reaction 3.362 W(s) + CH3CH(CH3)OH(g) → 0.02128 W17O47(s) + 3 WC(s) + 4 H2(g) by RPBE//rev-vdW-DF2 (remark: not checked against measurements) → reaction energy from total electronic energies 0.18 eV, Gibbs free energy of reaction at 200 °C and 1 bar partial pressure of each gas -2.07 eV, Gibbs free energy of reaction at 300 °C and 1 bar partial pressure of each gas -2.36 eV, Gibbs free energy of reaction at 400 °C and 1 bar partial pressure of each gas -2.65 eV
AlN (aluminium nitride), Ru replacing Al, charge -2, spin 3/2, about C3v symmetry, nucleus: N with 4 Al at 1.88 to 1.90 Å, 3.35 Å from the atom with the most spin by PBEsol on HSE06 geometries → isotropic ¹⁴N hfcc 1.56 MHz, dipolar hyperfine coupling T of ¹⁴N (A∥ = A_iso + 2T) 0.27 MHz, C_Q(¹⁴N) -0.09 MHz, site spin magnetisation (Voronoi-cell integration) 0.017 electrons
wurtzite Al₀.₆₇Sc₀.₃₃N(0001) film sandwiched between Ti-terminated TiN(111) electrodes under short-circuit conditions, 8 cation layers, zigzag-chain ordered alloy, rock-salt TiN lattice-matched to the film, abrupt monodomain, interfacial electrode metal plane at the top interface substituted by Mo, polarization directed toward the top interface by r²SCAN+rVV10 (remark: not checked against measurements) → bulk ⟨Δz⟩ (mean out-of-plane polar cation–anion offset) 0.50 Å
monoclinic HfO2 (P21/c), Si on Hf's site next to Si on Hf's site, net spin 1 μB at charge +1 and 0 μB at charge 0 by HSE06 (remark: from an extrapolated curve; such barriers missed their lab check, and real ones can be far lower) → electron capture barrier from Marcus theory (initial charge state +1) 1.75 eV